Computed values

## BaCuAsF (P4/nmm, #129)
PBEsol+U results
density of states N(E) averaged over approximately E_F ± 0.2 eV: 0.348 states/eV per atom

## SnSi5 (P-3m1)
SCAN results
volume: 22 Å^3/atom

## orthorhombic MgSiN2, at 2 GPa
MN15 results
strong-absorption edge at α = 10 × 10⁴ cm⁻¹: 8.411 eV
reflectance at 589 nm: 9.076 %
real part of the complex refractive index at 589 nm: 1.862
extinction coefficient k at 589 nm: 0.000
real part of the complex refractive index at 193 nm: 2.097
extinction coefficient k at 193 nm: 0.000

## NaScTe2 (P6_3/mmc, #194)
PBEsol results
density ρ: 4.709 g cm⁻³
mean NN distance: 2.992 Å
a-axis length: 4.163 Å
c-axis length: 15.19 Å
average Te-site bond length (6 nearest neighbors): 3.069 Å

## HfVS2Se2 (P-3m1, #164)
HSE06 results
remark: doubtful: it includes the strain energy of another functional's geometry
formation enthalpy: -1.3 eV/atom

## Ni2Cu7Sn3 (Imm2, #44)
MACE-MPA-0 (machine-learned potential) results
VRH shear modulus G: 38.36 GPa
Hill-averaged Young's modulus: 104.0 GPa
Poisson's ratio (Voigt–Reuss–Hill average): 0.356
longitudinal wave speed c_L in a polycrystal: 4.351 km/s
polycrystalline transverse sound velocity: 2.058 km/s
Debye temperature derived from elastic moduli: 285.8 K

## Zr2PtSiGe (I4/m), on the lattice of Ti2PtSiGe
PBEsol results
theoretical bandgap: 0.0 eV

## MnGa2 (P4/mmm)
PBEsol results
net magnetization: 0.4 μ_B/atom

## Pt8Ge (I4/mmm, #139), fixed Ru8Ge cell
AM05 results
density of states N(E) averaged over approximately E_F ± 0.2 eV: 0.885 states/eV per atom

## PdNi2Ag2In (P3m1, #156)
PBEsol results
reflectance at 589 nm: 60.48 %
real part of the complex refractive index at 589 nm: 2.448
extinction coefficient k at 589 nm: 3.590
real part of the complex refractive index at 193 nm: 1.341
extinction coefficient k at 193 nm: 1.610

## Ta2Nb2C3 (C2/m, #12)
r2SCAN results
formation enthalpy: -0.7 eV/atom

## FeRh2In3 (P4/mmm, #123)
r2SCAN results
remark: not the ground state
net magnetization: 0.4 μ_B/atom

## Rb2TiWN4 (I-4, #82)
HSE06 results
volume: 19 Å^3/atom

## C10H7As3 (P-1, #2)
rVV10 results
softest optical mode frequency at q = 0 (negative if unstable): 28.13 cm^-1

## NbCr2InB4 (Pmmm, #47)
N12 results
density of states N(E) averaged over approximately E_F ± 0.2 eV: 0.548 states/eV per atom

## ReW3Se7Te (P3m1)
HSE06+D3(BJ) results
softest optical mode frequency at q = 0 (negative if unstable): 21.04 cm^-1